Simulation summary

| compound | space group | system | theory | Bader charge of Sc (at the transition state) [e] | magnetic moment of Sc (at the transition state) [μB] | relaxation volume (at the transition state) [Å³] | shortest Sc-C distance (at the transition state) [Å] | shortest Sc-W distance (at the transition state) [Å] |
|---|---|---|---|---|---|---|---|---|
| hexagonal WC | P-6m2 | scandium diffusing by the vacancy mechanism, on the W sublattice, in a pair with one W vacancy | r2SCAN meta-GGA | 1.64 | 0 | 3.8 | 2.22 | 2.83 |